Simulation summary

## FeTa4P (space group P4/mcc, #124), -1.2% biaxial strain in the (001) plane
r2SCAN results
V/N: 15.4 A^3/atom

## Hf2In2O7 (space group C2/m, #12), on the lattice of Ga2Hf2O7
PBEsol results
remark: doubtful
harmonic mean of the directional hole effective masses: 1.279 m0

## C4H10Cl2N10Zn (space group C2/c, #15), +3.6% biaxial strain in the (001) plane, other dimensions held
ωB97X results
theoretical minimum direct band gap: 10.41 eV

## Ni3Pt2Y3 (space group P-62m, #189), on the lattice of Y3Pt2Au3
TPSS results
average DOS within approximately ±0.2 eV of the Fermi level: 0.797 states/eV per atom